{"formula": "BaIrAs2", "case": "film with its surfaces parallel to the (001) planes, ~11 Å thick, indexed on the ordered crystal's axes, outermost Ir replaced by Co", "xc": "r²SCAN", "DOS within ~0.2 eV of E_F [states/eV per atom]": 0.594}
{"formula": "Ca3SiO", "sg": "Imma", "case": "H_O, 1 out of 6", "xc": "LDA", "remark": "doubtful: it includes the strain energy of another functional's geometry", "substitution energy [eV]": 6.58}
{"formula": "(010) YRhGa surface", "sg": "Pnma", "case": "film thickness 4.3 Å", "xc": "r²SCAN", "remark": "doubtful", "DOS within ~0.2 eV of E_F [states/eV per atom]": 0.771}
{"formula": "Co3Ni2Cu2", "sg": "R3m", "xc": "LDA", "DOS within ~0.4 eV of E_F [states/eV per atom]": 1.066, "near-E_F spin polarization [%]": -54.95, "largest local magnetic moment (spin contribution) [μ_B]": 1.568}